DFT results

According to DFT-PBEsol, Au3GaSbBi (P2_1/m) has a mean distance d_avg of the 5 nearest atoms from the Ga site of 2.637 Å.